Computed values

* monoclinic Ag2CdSnSe2S2 (#6): OFR2 volume per atom 25.7 Å3/atom
* monoclinic Cu2ZnIn2Se3S2 (#8): LDA (remark: doubtful: it includes the strain energy of another functional's geometry) formation energy per atom -0.51 eV per atom